Simulation summary

Calculations on Sr3Sc2Au2O5Se2 (I4/mmm) with LDA yield a CBM effective mass of 0.25 m_e. Calculations on MgSb2F8 (C2/m) with vdW-DF2 yield a CBM effective mass of 1.21 m_e.